DFT results

Task: estimate the r²SCAN result for a free-standing 0.24 nm thick (110) film of ScAl (Pm-3m) (1 atomic layer) (remark: this method missed its lab check on elements' work functions; the relaxation wasn't fully converged; magnetic here, unlike the bulk, perhaps spuriously).
Answer: workfunction ϕ 4.23 eV

Q: What does r2SCAN on rescaled PBEsol geometries give for a freestanding [110]-oriented nanowire, 0.99 nm in diameter, of nickel (No. 225) (18 atoms per period) (remark: this method missed its lab check on elements' work functions)?
A: The workfunction ϕ is 4.55 eV.

Q: What does rev-vdW-DF2//r2SCAN+rVV10 give for Cl/CoSi2(111) (Si-Co-Si trilayer termination) at 3.6 Cl nm⁻², from the clean surface (lateral cell area of 1.10 nm²)?
A: The electronic work function is 5.58 eV and the change in surface work function compared with the surface before modification is 0.28 eV.

Q: What does r2SCAN+rVV10 give for restructured C54 TiSi2(001) with 0.6 I nm⁻² adsorbed on the initially bare surface (lateral cell area of 1.57 nm²)?
A: The electronic work function is 4.57 eV and the change in surface work function compared with the surface before modification is 0.07 eV.

Task: estimate the r2SCAN+rVV10 result for the clean Ir(111) surface after uptake of 3.9 O atoms/nm² (lateral cell area of 0.76 nm²) (remark: this method missed its lab check on level shifts).
Answer: electronic work function 5.98 eV and change in surface work function compared with the surface before modification 0.33 eV

Q: What does rev-vdW-DF2 give for an adlayer of atomic Cu on Al/Cu-terminated η2-CuAl(001) (axes b < c < a) (simulation cell of 1.23 nm² in the surface plane) (remark: lies above a mixture of thinner and denser layers in rev-vdW-DF2)?
A: The work function of the adsorbate-covered surface at 2.4 per nm² is 4.50 eV, the mean atoms-in-molecules (Bader) net charge per adsorbate at 2.4 per square nanometre is -0.65 e, the work function of the adsorbate-covered surface at 4.1 per nm² is 4.63 eV, the mean atoms-in-molecules (Bader) net charge per adsorbate at 4.1 per square nanometre is -0.60 e, the work function of the adsorbate-covered surface at 10.6 per nm² is 4.83 eV and the mean atoms-in-molecules (Bader) net charge per adsorbate at 10.6 per square nanometre is -0.41 e.

Q: What does RPBE on rescaled r2SCAN geometries give for a freestanding [110]-oriented nanowire, 0.65 nm in diameter, of diplatinum silicide (No. 139) (12 atoms/cell, cell formula Pt8Si4) (remark: this method missed its lab check on elements' work functions; partly reconstructed from the ideal cut; counted from a Fermi level inside its gap)?
A: The workfunction ϕ is 4.72 eV.

Q: What does RPBE on rescaled r2SCAN geometries give for a freestanding 1.06-nm-thick (100)-oriented thin film of titanium mononitride (No. 225) (5 atomic layers thick, top surface covered by an ordered oxygen overlayer at 5.6 atoms nm⁻²) (remark: this method missed its lab check on elements' work functions; partly reconstructed from the ideal cut)?
A: The (Φ_top + Φ_bottom)/2 is 4.83 eV.

Q: What does RPBE//r2SCAN+rVV10 give for the clean Nb(110) surface after uptake of 9.8 F atoms/nm² (lateral cell area of 0.92 nm²) (remark: r2SCAN+rVV10 missed its lab check on level shifts)?
A: The electronic work function is 4.40 eV and the change in surface work function compared with the surface before modification is 0.02 eV.

Task: estimate the RPBE//r2SCAN+rVV10 result for O-adsorbed NiSi(010) (10.6 atoms/nm² on the bare surface, Pnma setting with b shortest) (lateral cell area of 1.13 nm²) (remark: a rebuilt layer, which a real surface needn't reach; the starting surface has a lower form).
Answer: electronic work function 5.66 eV and change in surface work function compared with the surface before modification 1.12 eV

Q: What does PBEsol on rescaled r2SCAN geometries give for a freestanding [110]-oriented nanowire, 2.03 nm in diameter, of scandium trialuminide (No. 221) (110 atoms/cell, cell formula Al82Sc28) (remark: this method missed its lab check on elements' work functions)?
A: The workfunction ϕ is 4.05 eV.

Q: What does RPBE on rescaled r2SCAN geometries give for a free-standing 1.15 nm diameter [2-1-10] nanowire of Ta2N (P-3m1) (24 atoms per repeat, as Ta16N8) (remark: this method missed its lab check on elements' work functions)?
A: The workfunction ϕ is 4.11 eV.

Q: What does rev-vdW-DF2 give for chd (1,3-cyclohexadiene) adsorbed on Rh(100) (1.16 nm² cell, chd: 1,3-cyclohexadiene) (remark: at best metastable in rev-vdW-DF2; a forced packing, past saturation)?
A: The work function of the adsorbate-covered surface at 5.2 per nm² is 3.54 eV and the mean atoms-in-molecules (Bader) net charge per adsorbate at 5.2 per square nanometre is -0.25 e.

Q: What does r²SCAN give for a free-standing 0.8 nm thick (10-10) film of Pt2Al3 (P-3m1) (7 atomic layers, both faces Al-terminated) (remark: this method missed its lab check on elements' work functions)?
A: The workfunction ϕ is 3.87 eV.

Task: estimate the rev-vdW-DF2//r2SCAN+rVV10 result for initially bare Au(111), after adsorbing 20.6 Cl per nm² (0.87 nm² cell) (remark: a lower structure may exist; a rebuilt layer, which a real surface needn't reach; r2SCAN+rVV10 missed its lab check on level shifts).
Answer: electronic work function 6.82 eV and change in surface work function compared with the surface before modification 1.38 eV

Q: What does r2SCAN+rVV10 give for single Sr atom on free-standing ML 1T-TiS2 with a top-bottom S vacancy pair at the shortest possible separation (adsorption geometry, 46-atom sheet under periodic boundary conditions)?
A: The work function of the atom-bearing side is 5.45 eV.